Mg$_{2}$BaGe$_{2}$ (P4/nmm)
functional: DFT (r2SCAN)
mean atoms-in-molecules (AIM) basin volume for Ba: 28.2 Å^3
mean atoms-in-molecules (AIM) basin volume for Mg: 7.5 Å^3
mean atoms-in-molecules (AIM) basin volume for Ge: 40.3 Å^3

Pt$_{3}$Zr (P6$_{3}$/mmc)
functional: DFT (r2SCAN)
mean atoms-in-molecules (AIM) basin volume for Zr: 11.6 Å^3
mean atoms-in-molecules (AIM) basin volume for Pt: 17.9 Å^3